Calculated properties

SnPtS2Se2 (Pm)
functional: PBE+D3(BJ)
shear modulus (Hill average): 28.48 GPa
Young's modulus (Hill average): 70.74 GPa
Poisson's ratio (Hill average): 0.242

Hf2ZrS6 (hafnium zirconium sulfide) (C2/m)
functional: PET-OMAD-S+D3(BJ) (machine-learned potential)
shear modulus (Hill average): 32.91 GPa
Young's modulus (Hill average): 80.83 GPa

SnZnSe2 (tin zinc selenide) (R3m)
functional: SevenNet-l3i5+D3(BJ) (machine-learned potential)
shear modulus (Hill average): 9.19 GPa
Young's modulus (Hill average): 25.05 GPa
elastic constant C11: 58.40 GPa
elastic constant C12: 27.04 GPa
elastic constant C13: 21.53 GPa
elastic constant C33: 32.69 GPa

Si3Ge2Sn (Cm)
functional: PET-OMat-S (machine-learned potential)
shear modulus (Hill average): 43.13 GPa
Young's modulus (Hill average): 105.9 GPa